{"compound": "orthorhombic Au2HfZn8", "space_group": "Immm", "method": "r²SCAN", "reflectance (450 nm) [%]": 63, "reflectance (550 nm) [%]": 63, "reflectance (633 nm) [%]": 62, "reflectance (650 nm) [%]": 63}
{"compound": "Ta2NbMn", "space_group": "P4/mmm", "method": "r²SCAN", "reflectance (450 nm) [%]": 55, "reflectance (550 nm) [%]": 55, "reflectance (633 nm) [%]": 56, "reflectance (650 nm) [%]": 57}
{"compound": "Pd6Au5Al", "space_group": "Cmmm", "method": "r²SCAN", "reflectance (450 nm) [%]": 54, "reflectance (550 nm) [%]": 59, "reflectance (633 nm) [%]": 62, "reflectance (650 nm) [%]": 63}
{"compound": "tetragonal Rh5VZn2", "space_group": "I4/mmm", "method": "r²SCAN", "reflectance (450 nm) [%]": 72, "reflectance (550 nm) [%]": 70, "reflectance (633 nm) [%]": 69, "reflectance (650 nm) [%]": 70}
{"compound": "MgAu2Al", "space_group": "P63/mmc", "method": "r²SCAN", "reflectance (450 nm) [%]": 67, "reflectance (550 nm) [%]": 65, "reflectance (633 nm) [%]": 63, "reflectance (650 nm) [%]": 63}
{"compound": "tetragonal B2PTa5", "space_group": "I4/mcm", "method": "r²SCAN", "reflectance (450 nm) [%]": 48, "reflectance (550 nm) [%]": 52, "reflectance (633 nm) [%]": 53, "reflectance (650 nm) [%]": 53}
{"compound": "HfCu4Si2", "space_group": "P42/mnm", "method": "r²SCAN", "reflectance (450 nm) [%]": 46, "reflectance (550 nm) [%]": 45, "reflectance (633 nm) [%]": 48, "reflectance (650 nm) [%]": 48}
{"compound": "V4GeC2", "space_group": "R-3m", "method": "r²SCAN", "reflectance (450 nm) [%]": 50, "reflectance (550 nm) [%]": 56, "reflectance (633 nm) [%]": 61, "reflectance (650 nm) [%]": 61}
{"compound": "tetragonal InNi2Zr2", "space_group": "P4_2/mnm", "method": "r²SCAN", "reflectance (450 nm) [%]": 51, "reflectance (550 nm) [%]": 55, "reflectance (633 nm) [%]": 54, "reflectance (650 nm) [%]": 53}
{"compound": "filled skutterudite Fe4P12Sr", "method": "r²SCAN", "reflectance (450 nm) [%]": 46, "reflectance (550 nm) [%]": 44, "reflectance (633 nm) [%]": 40, "reflectance (650 nm) [%]": 40}
{"compound": "monoclinic AlIrY2", "space_group": "P2_1/m", "method": "r²SCAN", "reflectance (450 nm) [%]": 42, "reflectance (550 nm) [%]": 50, "reflectance (633 nm) [%]": 59, "reflectance (650 nm) [%]": 60}
{"compound": "cubic GeIrPt", "space_group": "F-43m", "method": "r²SCAN", "reflectance (450 nm) [%]": 54, "reflectance (550 nm) [%]": 59, "reflectance (633 nm) [%]": 59, "reflectance (650 nm) [%]": 59}
{"compound": "cubic O6PaRb2W", "space_group": "Fm-3m", "method": "r²SCAN", "reflectance (450 nm) [%]": 12, "reflectance (550 nm) [%]": 9, "reflectance (633 nm) [%]": 6, "reflectance (650 nm) [%]": 6}
{"compound": "orthorhombic Al6Au2Zn", "space_group": "Immm", "method": "r²SCAN", "reflectance (450 nm) [%]": 56, "reflectance (550 nm) [%]": 39, "reflectance (633 nm) [%]": 31, "reflectance (650 nm) [%]": 30}
{"compound": "monoclinic Al4Cu2Zr3", "space_group": "C2/m", "method": "r²SCAN", "reflectance (450 nm) [%]": 41, "reflectance (550 nm) [%]": 47, "reflectance (633 nm) [%]": 49, "reflectance (650 nm) [%]": 49}
{"compound": "YSnGe2", "space_group": "P4/mmm", "method": "r²SCAN", "reflectance (450 nm) [%]": 70, "reflectance (550 nm) [%]": 71, "reflectance (633 nm) [%]": 74, "reflectance (650 nm) [%]": 74}